Computed values

cubic rocksalt (B1) Al₀.₇₅Sc₀.₂₅N with zinc and zirconium substituting 4.17% and 4.17% of the cations, respectively, unstressed, disorder represented by a single Al₃₂Sc₁₂Zr₂Zn₂N₄₈ quasirandom cell by r²SCAN+rVV10 => effective coordination number of Zr 5.9, mean bond length of Zr 2.153 Å, effective coordination number of N 5.8, mean bond length of N 2.093 Å
Ca₅Zr₄O₁₃ (Ruddlesden-Popper), stress-free, space group Cmc21 by r²SCAN+rVV10 (remark: not checked against measurements) => effective coordination number of Zr 6, largest displacement of Zr from its ideal site 0.20 Å, largest displacement of O from its ideal site 0.76 Å